Computed values

When Si<sub>3</sub>H<sub>8</sub> adsorbed on the Si-terminated TaSi<sub>2</sub>(10-12) surface precovered with 11.8 Si atoms/nm² (1.53 nm² cell) is calculated with rev-vdW-DF2 (remark: this method missed its lab check on clean surfaces; an adsorbed state may be short-lived; it may split as it lands; the clean surface was searched harder than the layer; it binds differently on the clean surface), the change in adsorbate binding energy from the clean surface (positive = weakened, negative = strengthened) is 0.49 eV.